Calculated properties

Within r²SCAN+rVV10, a full inhibitor layer of bis(dimethylamino)dimethylsilane (bound by SiMe2(NMe2)2 → SiC6H17N2* + ½ H2) on clean (111) facet of Pt (1.2 molecules per nm² in a 1.67 nm² surface cell) (remark: another form might fill its gaps) is found to have an average length of the C–Pt bonds anchoring the molecules to the surface of 2.06 Å, an average length of the N–Pt bonds anchoring the molecules to the surface of 2.22 Å, a mean Bader charge summed over the atoms of a molecule's largest adsorbed fragment of 0.19 e and a change in cell dipole moment relative to the uninhibited surface, positive with the positive end outward of 2.27 e Å.